{"compound": "SrCo2O4", "space_group": "P21/m", "system": "at T = 300 K", "method": "r2SCAN+U", "frequency below which heat is carried in 100 nm grains (50%) [cm-1]": 151, "frequency below which heat is carried in 100 nm grains (90%) [cm-1]": 349}